First-principles data

6H-SiC (space group P63mc), started as P63mc (form 2); DFT (PBEsol); ΔE (vs. R3m phase): -0.09 meV/atom